Calculated properties

bare β-Si3N4 (0001) surface, Si atom (bonded to 3 H and N; one of 3 alike) of intact adsorbed trisilylamine, coverage 0.67 per nm²
functional: PBEsol ΔSCF on r2SCAN+rVV10 geometries
remark: its lab check passed, but had no case like this; the surface is metastable, as it has a lower form; at best metastable, as a reacted form is lower
core-level Si 2p3/2 binding energy (from the vacuum level of the adsorbate-free surface, calibrated to one measured line): 107.54 eV
core-level Si 2p3/2 binding-energy shift (relative to the substrate's own line): 0.81 eV

Si(100)-(2×1):H with H–Si–Si–H dimers, surface Si atom (bonded to 3 Si, and to Cu of the adsorbate; 0.1 Å below the adsorbate-free surface's top heavy atom) beside the adsorbed product of the step Si-H* + Cu(acac)2 → Si-Cu(acac)* + Hacac, coverage 0.85 per nm²
functional: r2SCAN ΔSCF on r2SCAN+rVV10 geometries
remark: its lab check passed, but had no case like this; the product may have lower forms
core-level Si 2p3/2 binding energy (from the vacuum level of the adsorbate-free surface, calibrated to one measured line): 103.71 eV
core-level Si 2p3/2 binding-energy shift (relative to the substrate's own line): -0.14 eV
initial-state part of the Si 2p3/2 shift (relative to the substrate's own line): -0.06 eV
final-state (screening) part of the Si 2p3/2 shift (relative to the substrate's own line): -0.08 eV

Si0.5Ge0.5(100), with OH on each dimer's Si and H on its Ge, on alternate sides of the row, surface Si atom (bonded to Si and 2 Ge, and to O of the adsorbate; 1.5 Å below the adsorbate-free surface's top heavy atom) beside reacted AlMe2(OiPr) (turned into C5H14AlO2 (with OH from the slab, on Si)), coverage 0.82 per nm²
functional: HSE06 ΔSCF on r2SCAN+rVV10 geometries
remark: its lab check passed, but had no case like this; one random arrangement of the alloy; other products may be lower
core-level Si 2p3/2 binding energy (from the vacuum level of the adsorbate-free surface, calibrated to one measured line): 104.93 eV
core-level Si 2p3/2 binding-energy shift (relative to the substrate's own line): 1.19 eV